Simulation summary

Crystal & Symmetry & Case & Functional & Remark & Result \\
\hline
gaseous PdMe(PMe3) & - & name: methyl(trimethylphosphine)palladium & ωB97M-V//ωB97X-D3(BJ) & not checked against measurements & adiabatic IE 5.87 eV \\
interstitial hydrogen near the interface between amorphous Al2O3 and monolayer MoS2 & - & on the a-Al2O3 side, 2.4 Å from interface 1, bonds: 1 O at charge +1, 1 H at charge -1 & TASK & one site in one model; one charge is only metastable; the defect moves or rebonds away from this site; its depth differs with its charge; the same calculation in HSE06 missed its lab check & ε(+1/-1) − E_VBM (monolayer MoS2) 2.52 eV \\
non-polar orthorhombic (Pbcn) HfO2 with Y on 3.12% of the cation sites and V on 3.12% of the cation sites & - & stress-free, one quasi-random Hf30YVO64 cell & DFT (LDA) & not checked against measurements & calculated band-gap energy (counting any defect levels) 2.29 eV \\
O-site N near the a-HfO2/a-In3GaZn2O8 interface & - & 2.6 Å deep in the a-In3GaZn2O8 layer measured from interface 1, bonded to 3 In and 1 Zn & DFT-r2SCAN & one site in one model; a metastable level in HSE06; the glass itself may hold the carrier; includes a wider rearrangement of the stack; not converged with the cell's size; its depth differs with its charge; the same calculation in HSE06 missed its lab check & +4/+3 trap level above the valence band edge of amorphous In3GaZn2O8 1.12 eV \\
layer of N adatoms on Co/Si-terminated CoSi(100) & - & N coverage of 10.3 atoms/nm² & RPBE on rescaled rev-vdW-DF2 geometries & the same calculation in rev-vdW-DF2 missed its lab check on pure metals; the clean slab may be magnetic; metastable, as a structure with another adatom moved lies over 1 eV lower & mean E_ads per N from NH3(g) with release of 3/2 H2(g), negative for exothermic adsorption 1.50 eV \\
5-layer MoSe2 (stacking AbA, CaC, AbA, BcB, CaC) & - & stacking notation starts at the bottom, capitals mark anions & optB86b-vdW & not checked against measurements; sensitive to the choice of valence shells & interlayer binding energy per interface 24.98 meV/Å² \\
rutile tin(IV) oxide & - & N incorporated on the O sublattice, spin-polarized, total moment 2 μB at charge state +3 and 1 μB at charge state +2 & DD-r2SCAN + one-dimensional multiphonon theory with HSE06 coupling & it has rearranged away from the named sites; one charge is never the lowest (negative U); the repulsion is overstated; such values missed their lab check badly, and real capture can be far faster & hole capture cross section by direct multiphonon emission at 300 K for the defect in charge state +2 5.7e-21 cm² \\
rutile TiO2 & P42/mnm & Pd on Ti's site, charge -2, spin 1, about D2h symmetry, nucleus: O with 2 Ti at 1.86 Å and 1 Pd at 2.10 Å, 2.1 Å from the atom with the most spin, mean of 2 alike & r2SCAN on HSE06 geometries & in a test radical the isotropic part was over 25% off the all-electron value & Fermi contact hyperfine coupling a_iso of ¹⁷O -36.0 MHz; anisotropic part b of the ¹⁷O hyperfine interaction (A∥ = a_iso + 2b) -3.47 MHz \\
gas-phase ligand exchange CuCl + Si(CH3)3(N(CH3)2) → Cu(N(CH3)2) + SiCl(CH3)3 & - & - & ωB97M-V//ωB97X-D3(BJ) & not checked against measurements & heat of reaction ΔH at 298 K 96.9 kJ/mol; reaction free energy ΔG at 100 °C and 1 bar 92.6 kJ/mol; reaction free energy ΔG at 200 °C and 1 bar 90.9 kJ/mol; reaction free energy ΔG at 300 °C and 1 bar 89.1 kJ/mol; reaction free energy ΔG at 400 °C and 1 bar 87.3 kJ/mol \\
a-InGaZnO4 (low density, 5.53 g/cc) & - & O atom (neighbours Ga at 1.93 Å (which has 4 O), Zn at 2.01 Å (4 O), Zn at 2.08 Å (4 O), In at 2.18 Å (5 O); 2.56 Å from the defect) at an O vacancy holding two H (charge 0; as two H on metals; the missing O was bonded to 3 In and 1 Ga; nearest metals Ga at 1.9 Å, In at 2.3 Å, In at 2.4 Å, In at 2.8 Å and Zn at 3.3 Å) & r2SCAN ΔSCF & not checked against measurements; a learned potential made the glass; includes a lasting rearrangement of the glass & O 1s binding energy relative to the average for oxygen in the defect-free film -0.33 eV \\
atomic O on the stepped Rh(211) surface & - & 1.4 oxygen atoms per square nanometre, energetically most favourable site & rev-vdW-DF2 & - & lowest of three vibrational eigenfrequencies with only the O atom free to move 124 cm-1; middle of the three vibrational frequencies of O (host atoms fixed) 460 cm-1; ν_max(O) (highest of 3 modes, fixed host) 535 cm-1 \\
CCHCHCHCC adsorbed on the Al/Ru termination of RuAl(110) & - & - & r2SCAN+rVV10//rev-vdW-DF2 & the same calculation in rev-vdW-DF2 missed its lab check; the slab's lower magnetic state isn't used & formation energy relative to CH4(g) and H2(g) 7.22 eV \\
amorphous In-Ga-Zn oxide (In:Ga:Zn = 1:4:1) & - & O atom (bonded to 3 Ga; 2.81 Å from the defect) at an O vacancy with one H 2.6 Å away (charge -1; as H on metal; the missing O was bonded to 1 In and 2 Ga; the metals nearest to the vacant site are Ga at 1.4 Å, In at 1.9 Å, Ga at 2.1 Å, Zn at 3.1 Å and Ga at 3.4 Å) & LAK on r2SCAN geometries & such values missed their lab check; a learned potential made the glass; metals trap two of the electrons, and in HSE06 such forms are almost never as stable as charge +1 & ¹⁷O C_Q 3.94 MHz \\
near-interface carbon interstitial in Al2O3/4H-SiC(0001) & - & depth 1.7 Å in a-Al2O3 from interface 2 with the C face (000-1) of 4H-SiC, bonding 1Al+2O (charge 0) and 2Al+1O (charge -4) & DFT-HSE06 & one site in one model; one charge is only metastable; the glass itself may hold the carrier; includes a wider rearrangement of the stack; involves a charge that breaks a bond of the interface's own; the defect moves or rebonds away from this site; not converged with the cell's size; this method missed its lab check & (-2/-3) charge transition level above the VBM of 4H-SiC 3.21 eV; E_C − ε(-2/-3) of 4H-SiC -0.07 eV; -2/-3 trap level above the valence band edge of amorphous Al2O3 5.50 eV; trap level (-2/-3) below E_C of a-Al2O3 -0.06 eV \\
gaseous AsCl2(OiPr) & - & name: dichloro(isopropoxy)arsine & G0W0@ωB97X-D3(BJ)//ωB97X-D3(BJ) & - & IE of occupied level 7, numbered from the top with degenerate levels merged 12.8 eV; IE of occupied level 8, numbered from the top with degenerate levels merged 13.1 eV; IE of occupied level 9, numbered from the top with degenerate levels merged 14.0 eV; IE of occupied level 10, numbered from the top with degenerate levels merged 14.1 eV; IE of occupied level 11, numbered from the top with degenerate levels merged 14.2 eV; IE of occupied level 12, numbered from the top with degenerate levels merged 15.4 eV \\
diamond (carbon) & - & substitutional S atom complexed with a C vacancy, spin-polarized, total moment 1 μB at charge state -1 and 0 μB at charge state -2 & HISS & such barriers missed their lab check, and real ones can be far lower & electron capture barrier E_b (classical, CCD, initial charge state q = -1) 1.35 eV; electron capture barrier from Marcus theory (initial charge state -1) 0.49 eV \\
polar orthorhombic (Pca21) HfO2 with uncompensated vacancies on 3.12% of the O sites & - & (001) film at -2% biaxial strain, Hf32O62 cell, uniform polarization reversal with oxygen crossing the cation planes, through Pbcm & DFT (LDA) & not checked against measurements & activation barrier for ferroelectric switching 129.1 meV per formula unit; energy offset of the reversed-polarization state from the starting state, without dopant migration 0.0 meV per formula unit; half the switched polarization along c 66.2 μC cm⁻² \\
SiH3I adsorbed on the (110) facet of Mo5Si3 with Si as the terminating layer & - & - & rev-vdW-DF2 & this method missed its lab check on binding energies; some starts fell apart, so it may be short-lived & harmonic free energy of adsorption at 10 Pa and 200 °C -0.17 eV; harmonic free energy of adsorption at 10 Pa and 300 °C 0.08 eV; harmonic free energy of adsorption at 10 Pa and 400 °C 0.34 eV \\
clean (110) face of GaAs & - & reaction Te(C2H5)2(g) → TeC2H5* + C2H5* (dissociative adsorption; TeC2H5 goes to the Ga atom and C2H5 to the As atom) at two bonded surface atoms (bare Ga and bare As), 1.35 nm² simulation cell & RPBE//r2SCAN+rVV10 & r2SCAN+rVV10 missed its lab check on barriers & activation energy from the adsorbed state 1.70 eV; transition-state energy relative to the separated reactants 1.41 eV; ΔE‡_rev 1.65 eV \\
strontium-doped Hf0.5Zr0.5O2, monoclinic P21/c polymorph, 6.25% cation-site substitution, 3.12% of O sites vacant as compensation & - & on a (001) polar-phase template at +2% epitaxial strain, in its own energetically favored orientation, one Hf15Zr15Sr2O62 quasirandom configuration & DFT (LDA) & not checked against measurements & energy above the polar Pca2_1 film -41.9 meV per formula unit \\
bond scission in Ta(CH3)3Cl2* to give Ta(CH3)2Cl2* and CH3* on Al-terminated Al3Ta(110) with a pre-existing H adlayer of 17.2 atoms per nm² & - & periodic surface cell of 1.4 square nanometres & r2SCAN+rVV10//rev-vdW-DF2 & the same calculation in rev-vdW-DF2 missed its lab check on clean surfaces' barriers; the surface itself rearranges; the layer rearranges into a higher form than its reference, and a lower one may exist; the search may have missed a lower arrangement of the layer; may include a further rebuilding of the surface; any barrier to entering the layer is left out; only an estimate, as no saddle converged; DFT didn't follow the whole path & transition-state level on the energy profile, with the gas-phase reactant as zero 0.23 eV \\
wurtzite beryllium monoxide & #186 & Se incorporated on the O sublattice & DFT-r2SCAN & may be far off, from a poor partition & Bader charge of the Se atom in charge state +6 2.06 e; Bader charge of the Se atom in charge state +4 0.76 e; Bader charge of the Se atom in charge state +3 0.21 e; Bader charge of the Se atom in charge state +2 -0.38 e; Bader charge of the Se atom in charge state +1 -0.95 e; Bader charge of the Se atom in charge state 0 -1.59 e \\
reaction 3 Ni(s) + SiH(CH3)3(g) → Ni3Si(s) + 1/2 C(s) + 5/2 CH4(g) & - & - & RPBE//rev-vdW-DF2 & not checked against measurements & electronic energy change of the reaction, ΔE -2.06 eV; free energy of reaction, ΔG_r, at 200 °C and a partial pressure of 1 bar for each gas -2.81 eV; free energy of reaction, ΔG_r, at 300 °C and a partial pressure of 1 bar for each gas -2.96 eV; free energy of reaction, ΔG_r, at 400 °C and a partial pressure of 1 bar for each gas -3.11 eV \\
reaction ScBr3(g) + SiHCl3(g) → Sc(SiCl3)Br2(g) + HBr(g) & - & - & CCSD(T)//ωB97X-D3(BJ) & not checked against measurements; an atom bridges the metal and another atom in the product & heat of reaction ΔH at 298 K 148.4 kJ/mol \\
amorphous Si:H at 10 at.% H concentration (cell composition H12Si108) & - & reaction Si-Si + CH3OH → Si-OCH3 + H-Si of one molecule with one Si-Si bond, 3 typical bonds, averaged & PBE0-D3(BJ) on r2SCAN+rVV10 geometries & barely checked against measurements; a learned potential made the glass; some cells of the glass have a lower form; probably about 0.2 eV too low, to judge by coupled cluster on molecules; many such bonds gave no path; at some sites the attacked bond doesn't fully break; at some sites a higher saddle may lie on the way & reaction barrier measured from the free molecule and the empty glass 2.73 eV \\
niobium subnitride & #162 & C interstitial defect, stablest configuration, C reservoir: diamond & RPBE on rescaled r2SCAN geometries & not checked against measurements; the lowest interstitial has a host atom off its site, which may take a high barrier to reach; in the undisturbed crystal it would dissolve less, bind to vacancies more strongly and perhaps move faster & heat of solution without zero-point correction -0.44 eV \\
transition state for the gas-phase protolysis reaction BBrF2 + HF → BF3 + HBr & - & singlet-state reaction & ωB97X-D3(BJ) & - & incipient H–Br bond distance 1.72 angstrom; H–Br Mayer bond order (forming bond) 0.48 \\
elementary step MoI4* → MoI3* + I* on Al-covered Mo(110) with 14.3 preadsorbed Al atoms per nm² & - & periodic surface cell of 1.12 square nanometres & r2SCAN+rVV10//rev-vdW-DF2 & the same calculation in rev-vdW-DF2 missed its lab check on clean surfaces' barriers & forward barrier E_a,fwd, referenced to the adsorbed reactant 0.18 eV; transition-state level on the energy profile, with the gas-phase reactant as zero -4.39 eV \\
In-Ga-Zn oxide (amorphous, 2:1:1 metal atomic ratio) & - & In atom (bonded to 6 O at 2.10 to 2.36 Å), quenched sample no. 8, free of defects & r2SCAN with semicore states & such values missed their lab check, which had only other elements; a learned potential made the glass & ¹¹⁵In quadrupole coupling C_Q (eQV_zz/h) 136 MHz \\
SiH2I on the Si-terminated (111) surface of NiSi2 precovered with 6.1 I/nm² & - & periodic surface cell of 1.15 square nanometres & rev-vdW-DF2 & this method missed its lab check on clean surfaces & formation energy w.r.t. SiH4(g) + HI(g) + H2(g) -0.98 eV; change in adsorbate binding energy from the clean surface (positive = weakened, negative = strengthened) 0.59 eV \\
system of one Br atom and an unsupported 1H-MoS2 monolayer with one vacant S site in its upper face & - & - & transition-state theory on rev-vdW-DF2 on r2SCAN+rVV10 geometries & not checked against measurements; bonds of the sheet break open; the atom probably desorbs more easily than it passes; rough, by a factor of ten or more; no tunnelling & log10 of the rate of crossing the barrier through the sheet in s⁻¹, from where it lands from above, 25 °C -118.7; log10 of the rate of crossing the barrier through the sheet in s⁻¹, from where it lands from above, 400 °C -45.8 \\
CuCl* on Al-terminated θ-CuAl2(001) precovered by C2H5* at 6.2 nm⁻² & - & periodic surface cell of 1.46 square nanometres & rev-vdW-DF2 & the surface itself rearranges; the layer has a lower arrangement that the search missed & minimum bond length from adsorbed-species copper to surface aluminum 2.36 angstrom; d_min(Cu_ads-Cu_surf) 2.44 angstrom; minimum bond length from adsorbed-species chlorine to surface aluminum 2.29 angstrom; Cu-Cl bond length of the adsorbed species 2.35 angstrom \\